Computed values

monoclinic KIrCl4 (space group No. 15) was studied in r2SCAN with spin–orbit coupling, where its spin-orbit-induced spin splitting in the valence band equals 0.00 meV, its linear spin-splitting coefficient for holes equals 0.00 eV Å, its conduction-band spin splitting Δc equals 0.00 meV and its linear spin-splitting coefficient of the conduction band equals 0.00 eV Å.
BaIr2Al5 (space group Immm) was studied in r²SCAN, where its optical dielectric constant (real part, 633 nm) equals -3.2 and its imaginary part of the dielectric constant at a wavelength of 633 nm equals 10.
TiTaMoMn (space group F-43m) was studied in r²SCAN, where its plasma frequency equals 4.02 eV, its Fermi velocity vF (rms) equals 3.23 ×10⁵ m/s and its ρ0 × λ equals 10.8 ×10⁻¹⁶ Ω m².
Within r2SCAN+rVV10, rhombohedral TlGdSeS (space group No. 160) is found to have a Tl-site Vzz of -6.48 ×10²¹ V/m², an EFG asymmetry parameter η at the Tl site of 0.01, a Gd-site Vzz of 3.69 ×10²¹ V/m², an EFG asymmetry parameter η at the Gd site of 0.04, a magnitude of the Gd quadrupole coupling constant of 113 MHz and a highest NQR transition frequency for Gd of 56.7 MHz.
Within r2SCAN+U shifted to the HSE06 gap, Ca3Mn2O7 (space group Cmc21) is found to have a computed E_onset − Eg of 0.14 eV, a photon energy hν at the 10 per micron onset of direct absorption of 3.05 eV, a coefficient of direct absorption for 589 nm light of 0.00 per μm and a maximum theoretical PV efficiency for a 0.5-micrometer-thick absorber (direct absorption only) of 6.8 %.
orthorhombic Ti2Ta2NbB6 (space group No. 65) was studied in r²SCAN, where its absorption cross section per particle volume (C_abs/V) for a small sphere immersed in water, 400 to 700 nm equals 13 μm²/μm³ and its absorption cross section per particle volume (C_abs/V) for a small sphere immersed in water, 700 to 1350 nm equals 4.9 μm²/μm³.
Within r²SCAN, tetragonal Rh2NbSi (space group No. 123) is found to have a number of 4d electrons per rhodium atom in filled states of 8.3, a barycentre of the filled part of the Rh 4d band referenced to the Fermi energy of -3.67 eV, a number of 4d electrons per niobium atom in filled states of 4.1, a barycentre of the filled part of the Nb 4d band referenced to the Fermi energy of -2.42 eV, a number of 3p electrons per silicon atom in filled states of 2.7 and a barycentre of the filled part of the Si 3p band referenced to the Fermi energy of -5.58 eV.
tetragonal Rb3FeCl5 (space group No. 97) was studied in r2SCAN+U+rVV10, where its Fe-site Vzz equals 19.9 ×10²¹ V/m² and its EFG asymmetry parameter η at the Fe site equals 0.14.
Within r2SCAN+rVV10, monoclinic TlSb(CO3)2 (space group No. 15) is found to have a C-site Vzz of 2.61 ×10²¹ V/m² and an EFG asymmetry parameter η at the C site of 0.71.
Within r2SCAN+U+rVV10 shifted to the HSE06 gap, trigonal Tl3Cd2MnCl9 (space group No. 164) is found to have a photon energy hν at the 1 per micron onset of direct absorption of 4.54 eV, a computed E_onset − Eg of 1.37 eV, a photon energy hν at the 10 per micron onset of direct absorption of 5.24 eV, a coefficient of direct absorption for 589 nm light of 0.00 per μm and a maximum theoretical PV efficiency for a 0.5-micrometer-thick absorber (direct absorption only) of 0.1 %.
Within r²SCAN, monoclinic Ca2MgIr2In3 (space group No. 8) is found to have a C44 of 56.1 GPa, a C55 of 33.4 GPa, a C66 of 32.3 GPa, a C15 of 0.9 GPa, a C25 of 3.0 GPa and a C35 of 2.9 GPa.
Within r²SCAN, Ag2PdSn (space group F-43m) is found to have a wavelength of the dip in reflectivity of 570 nm and a R_min at the reflectivity dip of 17 %.
Within r2SCAN+rVV10, triclinic C16H24N2NiO10S2 (space group No. 2) is found to have a local magnetic moment on Ni of 1.68 μB.
BiTeBr (space group P63mc) was studied in r2SCAN+rVV10, where its computed energy band gap equals 1.42 eV. Experimentally, BiTeBr (P3m1) has an optical gap of 0.55 eV (E parallel to c).
monoclinic CsBiBr4 (space group No. 14) was studied in r2SCAN+rVV10, where its E_f equals -1.25 eV per atom.
Within r²SCAN, monoclinic SrAgGa (space group No. 12) is found to have an average Bader charge of Sr of 1.35 e, an average Bader charge of Ag of -0.76 e and an average Bader charge of Ga of -0.60 e.